reaction Rh(acac)(cod)* → Rh(cyclo[CH2CH2CHCHCH2CHCHCH])(acac)* + H* on Rh(211) precovered with 5.6 Al per nm², 1.78 nm² cell, acac: acetylacetonate, cod: 1,5-cyclooctadiene / harmonic transition-state theory on RPBE//rev-vdW-DF2 (remark: may be too fast, as any rise to the separated fragments isn't counted) / log10 of the reactive sticking coefficient at 300 °C: -18.3
the reaction Ir(MeCp)(chd)* → Ir(MeCp)* + chd* on Ir(211) precovered with 7.7 NH per nm², 1.82 nm² cell, chd: 1,3-cyclohexadiene / harmonic transition-state theory on r2SCAN+rVV10//rev-vdW-DF2 (remark: the same calculation in rev-vdW-DF2 missed its lab check on clean surfaces' barriers; the barrier may be far too high, as the path may not begin at the reactant's lowest pose; a lower path may have been missed; DFT didn't follow the whole path; may be too fast, as any rise to the separated fragments isn't counted) / log10 γ (reaction probability per gas-phase collision with the surface, no blocking by the layer, 300 °C): -3.9
RuCl4* → RuCl3* + Cl* on Ru(0001) already carrying 4.9 × 10¹⁴ C2H5/cm², periodic surface cell of 1.02 square nanometres / harmonic transition-state theory on RPBE//rev-vdW-DF2 (remark: the layer has a lower arrangement that the search missed; the barrier may be too high, as the path starts above the reactants' lowest state; the layer rearranges into a higher form than its reference, and a lower one may exist; the search may have missed a lower arrangement of the layer; any barrier to entering the layer is left out; may be too fast, as any rise to the separated fragments isn't counted) / log10 γ (reaction probability per gas-phase collision with the surface, no blocking by the layer, 300 °C): -4.2
reaction MoCp(CO)2(NO)* → MoCp(CO)2* + NO* on Mo(110) precovered with 4.6 NH per nm², periodic surface cell of 1.75 square nanometres / harmonic transition-state theory on r2SCAN+rVV10//rev-vdW-DF2 (remark: the same calculation in rev-vdW-DF2 missed its lab check on clean surfaces' barriers; the saddle has no imaginary mode on a rigid slab; a lower path, on which other bonds change too, may exist; may be too fast, as any rise to the separated fragments isn't counted) / log10 γ (reaction probability per gas-phase collision with the surface, no blocking by the layer, 300 °C): 0.0